DFT results

formula & space group & system & theory & remark & result \\
\hline
OH-terminated amorphous SiO$_2$ (4.1 OH nm⁻²) & - & Si atom (in C7H20NSi, which has no bond to the surface; bonded to 3 C and N) of reacted SiMe3(NEt2) (turned into C7H20NSi (with H from the slab, with no bond to the surface)), coverage 0.69 × 10¹⁴ cm⁻² & r2SCAN+rVV10 & one small patch, and a learned potential made the glass; the surface is metastable, as it has a lower form; other products may be lower & minimum Si–C bond length 1.85 Å; length of the longest silicon–carbon bond 1.86 Å; silicon–nitrogen bond length 1.85 Å; height h above the top non-H atom of the adsorbate-free slab 0.7 Å \\
Si(100)-(2×1) with the dangling bond of each dimer atom saturated by H & - & band of the Si-H stretch of SiH bonded to three Si (2 modes per cell) at the reacting site before the step Si-H* + HfCp(NMe2)3 → Si-Hf(C5H5)(NMe2)2* + HNMe2, computational cell 1.2 nm² in area & rev-vdW-DF2 & not checked against measurements & IR intensity per cell with the field normal to the surface 35 km/mol \\
molecular O$_2$ at an interstitial site in a-InGaZnO$_4$ with a reduced density of 4.75 g/cm³ & - & next to a void, where at charge 0 it settles as molecular O$_2$ in the triplet state, both O atoms lacking bonds to metal cations & HSE06 hybrid DFT & a learned potential made the glass; not checked against measurements, and a related check on crystals missed; one site in one model; includes a lasting rearrangement of the glass & (0/-2) defect level below the bottom of the conduction band 0.19 eV; (-1/-2) defect level below the bottom of the conduction band -0.26 eV \\
amorphous HfO$_2$ surface with an OH density of 6.7 nm⁻² & - & HfCl4 adsorbed on a full inhibitor layer of (dimethylamino)trimethylsilane (bound by SiMe3(NMe2) + H* → SiC3H9* + C2H7N; 2.5 per nm²), at a gas pressure of 10 Pa, in a 1.19 nm² simulation cell & transition-state theory on optB88-vdW//r2SCAN+rVV10 & not checked against measurements; one patch of a glass that a learned potential made; with estimated vibrations & log10 θ$_{eq}$ of the intact molecule at 250 °C, neglecting reactions -4.0 \\
the reaction CH3NHC* → CH3NC* + H* on Cu(111) & - & - & rev-vdW-DF2 & - & length of the breaking N-H bond in the transition state 1.44 Å; abs(ν$_{imag}$) at the TS, rigid slab 1466 1/cm; transition-state net Bader charge of the adsorbate -0.42 e; ZPE correction to E$_a$,fwd -0.22 eV \\
COS on clean W(110) & - & molecular adsorbate, areal density 0.88 nm⁻² & vdW-DF2 & at best metastable, as a reacted form is lower in r2SCAN+rVV10 & shortest interfacial C-W bond, adsorbate C to substrate W 2.13 Å \\
bixbyite In2O3 & Ia-3 & F on O's site next to a vacancy of In, in its lowest form at each charge & HSE06 hybrid DFT & not checked against measurements & charge-state -2 relaxation volume, Fermi level pinned to the valence band edge 7.2 Å^3; V$_{rel}$ (q = -2, E$_F$ = CBM) -4.7 Å^3; lowest (most negative or least positive) strain derivative of the formation energy among defect orientations, (001) biaxial tension, charge state -2, Fermi level at the valence band maximum -90 meV/%; maximum dE_f/dε over defect orientations for biaxial tensile strain in the (001) plane, q = -2, E$_F$ at the VBM -61 meV/%; minimum ∂E$_{form}$/∂ε over orientations, uniaxial tension along [110] with lateral relaxation, charge state -2, Fermi level at E$_v$ -56 meV/%; max. dE_f/dε over orientations (uniaxial stress ∥ [110], tensile ε > 0, q = -2, E$_F$ = E$_{VBM}$) 10 meV/% \\
amorphous Al$_2$O$_3$ surface with an OH density of 7.2 nm⁻² & - & trimethylindium adsorbed, at a gas pressure of 10 Pa, in a 1.11 nm² simulation cell & transition-state theory on rev-vdW-DF2//r2SCAN+rVV10 & not checked against measurements; includes a surface proton's move; one patch of a glass that a learned potential made; the slab has a lower form & log10 θ$_{eq}$ of the intact molecule at 250 °C, neglecting reactions -5.0 \\
the reaction MoCl5* + SiI3* → MoCl4* + SiClI3* on Si-terminated Mo3Si(110) & - & - & optB88-vdW//rev-vdW-DF2 & the same calculation in rev-vdW-DF2 missed its lab check & transition-state energy relative to the separately adsorbed reactants 0.73 eV \\
polar orthorhombic (Pca21) Hf$_{0.5}$Zr$_{0.5}$O$_2$ with Sc on 12.5% of the cation sites and Nb on 12.5% of the cation sites & - & zero stress, one Hf$_{12}$Zr$_{12}$Sc$_4$Nb$_4$O$_{64}$ special quasirandom structure (SQS) & r2SCAN+rVV10 & - & average effective coordination number of Nb 6.4; mean Nb bond length 2.040 Å; average effective coordination number of O 3.3; mean O bond length 2.120 Å \\
gas-phase reaction Al(EtCp)(CH3)2 → Al(cyclo[C(CH2)CHCHCHCH])(CH3)2 + CH3 & - & - & a collision-limit estimate on r2SCAN-D4//PBE0-D3(BJ) with Lindemann falloff & not checked against measurements & log₁₀ k$_{ub}$ (s⁻¹), upper bound at T = 300 °C and p(N$_2$) = 100 Pa -6.2 \\
cubic Sc$_2$O$_3$ & Ia$\bar{3}$ & N$_\text{O}$–Va$_\text{Sc}$ complex, charge +2, C1 symmetry, atom: the defect's N, with 2 O as neighbours & r2SCAN meta-GGA & - & Einstein frequency along the stiffest axis (all other atoms fixed) 1019 1/cm; Einstein wavenumber along the intermediate principal axis (all other atoms fixed) 983 1/cm; Einstein-oscillator wavenumber ν̃_E for one atom vibrating along its axis of smallest force constant in an otherwise rigid lattice 238 1/cm \\
O2 adsorbed on TiN(111), with a full layer of NH in the places of the next N & - & coverage 1.08 per nm², intact & vdW-DF2 & an idealized termination; a bond of the surface opens & shortest interfacial O-Ti bond, adsorbate O to substrate Ti 1.88 Å \\
vacuum-separated ZrO$_2$ (110) slab containing 4 cation planes and constructed from the tetragonal structure (space group P42/nmc) & - & bare slab constrained to its own symmetry, lateral cell dimensions optimized, areas based on the original cut, indices in the 3.6 × 3.6 × 5.2 Å basis & one-shot HSE06 on r2SCAN+rVV10 orbitals and geometries & not checked against measurements; keeps its phase only while its symmetry is held; the k-mesh can miss a band edge & ionisation energy (mean of both faces) 8.32 eV; electron affinity averaged over both surfaces 3.63 eV; computed bandgap energy (counting any surface states) 4.69 eV \\
Ru(0001), with a quarter layer of O in hcp hollows (2×2) & - & reaction HfCl4 → HfCl3* + Cl*, 1.01 nm² cell & optB88-vdW//r2SCAN+rVV10 & r2SCAN+rVV10 missed its lab check on barriers & activation barrier from the adsorbed state 0.43 eV; saddle-point energy relative to the isolated reactants -1.90 eV \\
TeCl⁻ formation from gaseous Te(CF$_3$)Cl by electron-induced dipolar dissociation with loss of CF$_3$⁺ & - & - & B2GP-PLYP-D3(BJ)//ωB97X-D3(BJ) & not checked against measurements & 0 K thermochemical limit for the reaction 8.79 eV \\
an isolated pair of neutral Co and Tc atoms & - & lowest electronic state found, relative to the separate atoms & scalar-relativistic Hartree-Fock & not checked against measurements & E$_{int}$ at R = 2 Å 3.517 eV \\
clean (111) surface of rhodium & - & S atom (bonded to 2 H, and to 2 Rh of the surface) of intact adsorbed H2S, coverage 1.01 × 10¹⁴ cm⁻² & r2SCAN ΔSCF on r2SCAN+rVV10 geometries & not checked against measurements; at best metastable, as a reacted form is lower & S 2p3/2 binding energy shift relative to S bonded to 2 H in gas-phase H$_2$S, with the work function of the adsorbate-free surface added -0.84 eV; initial-state S 2p3/2 binding energy shift (vs. S bound to 2 H in gaseous H$_2$S, work function of the adsorbate-free surface added) 3.12 eV; relaxation contribution to the S 2p3/2 chemical shift relative to S bonded to 2 H in the free H$_2$S molecule, after addition of the adsorbate-free substrate's work function -3.96 eV \\
substitutional fluorine impurity (F_O) in amorphous In-Ga-Zn-O of composition In:Ga:Zn = 1:1:4 & - & O site with bonds to Ga (1.85, 1.85 Å) and Zn (1.92 Å) before defect formation, ε$_F$ at the CBM, μ = ½E(F$_2$) and ½E(O$_2$) & r2SCAN meta-GGA & a learned potential made the glass; not checked against measurements; one site in one model; the ion has left its site, so it's more like an interstitial near a neutral vacancy; includes a lasting rearrangement of the glass & formation energy of the defect in the -1 charge state 0.90 eV \\
H(ads) on Mo(110) precovered with C5H5 at 1.7 groups/nm² & - & slab area 1.75 × 10⁻¹⁴ cm² per cell & r2SCAN+rVV10//rev-vdW-DF2 & the same calculation in rev-vdW-DF2 missed its lab check on clean surfaces & formation energy referenced to gas-phase H$_2$ -0.79 eV \\
hydroxylated wz-ZnO(0001) (5.6 μ-OH nm⁻²) & - & Si atom (in ClH2Si; bonded to 2 H and Cl, and to O of the surface) of the adsorbed product of the step O-H* + SiH2Cl2 → O-SiH2Cl* + HCl, coverage 0.92 × 10¹⁴ cm⁻² & PBEsol ΔSCF on r2SCAN+rVV10 geometries & its lab check passed, but had no case like this; the slab has an unscreened polarization field; the slab's own field lowers the top's lines by roughly 0.2 eV against the substrate's; the product may have lower forms & Si 2p3/2 BE (vs. E$_{vac}$ of the adsorbate-free surface, one-point calibration to experiment) 105.25 eV \\
amorphous indium gallium zinc oxide with an atomic ratio of In:Ga:Zn = 4:2:3 & - & In atom (with a share of the trapped electrons; neighbours O at 2.11, 2.15, 2.27 and 2.45 Å; nearest metal Ga at 2.71 Å; 1.77 Å from the defect) at an O vacancy holding one H (charge -1; as H on metal; the missing O was bonded to 1 In, 1 Ga and 1 Zn; nearest metals Ga at 1.4 Å, In at 1.8 Å, Zn at 2.2 Å, In at 3.2 Å and Zn at 3.3 Å) & LAK on r2SCAN geometries & such values missed their lab check, which had only other elements; a learned potential made the glass; it may ionize in a larger cell; metals trap two of the electrons, and in HSE06 such forms are almost never as stable as charge +1 & ¹¹⁵In quadrupolar coupling constant C_Q -401 MHz; asymmetry η$_Q$ of the quadrupole coupling tensor 0.20 \\
H at a subsurface interstitial site of the Al/Rh-terminated RhAl(110) surface & - & H adlayer at 10.6 at./nm² (8 at./cell), most weakly held atom buried at its energetically preferred site no more than 2.15 Å down, rest of the layer still on the surface & rev-vdW-DF2 & - & vertical position of H above the clean surface's outermost atoms -0.62 Å; H–Rh nearest-neighbour distance 1.71 Å; H–Al nearest-neighbour distance 1.90 Å; distance from H to its nearest H neighbor in the adlayer 2.37 Å; net Bader charge of H -0.45 e \\
P21/c monoclinic ZrO$_2$ with 6.25% Al and 3.12% Ce cation-site substitution and 1.56% compensating O-site vacancies & - & zero stress, one Zr$_{29}$Al$_2$CeO$_{63}$ special quasirandom structure (SQS) & r2SCAN+rVV10 & - & average effective coordination number of Al 5.3; mean Al bond length 1.934 Å; average effective coordination number of Zr 6.6; mean Zr bond length 2.137 Å; average effective coordination number of Ce 6.6; mean Ce bond length 2.254 Å \\